Computed values

r²SCAN+rVV10 predicts that YCo₂Sn [Fm3̄m, No. 225] has a volume of 16 Å³/atom.
DFT-PBEsol predicts that KHI₂ [I4/mcm, No. 140] (+3% isotropic strain within the (001) plane) (remark: without LO-TO splitting) has a highest zone-center phonon of 860 cm-1.
PET-OMat-S (machine-learned potential) predicts that AgMg₂GaS₄ [I4̄2m, No. 121] (remark: without LO-TO splitting) has a highest zone-center phonon of 338 cm-1.
RPA@r²SCAN gives B6AsP3Sb2 [P1] a formation energy of -0.1 eV/atom.